- ordered InAs$_{0.2}$Sb$_{0.8}$ (100) (I-4), 10.2 Å thick film: r²SCAN+D4 (remark: doubtful: the cells may differ in a second way, such as a distortion that only some of them made, so their differences needn't come from the stated change) electron affinity 3.90 eV
- In2Al3N5 (C2), (100) surface, 7.3 Å film: DFT-r2SCAN electron affinity 3.46 eV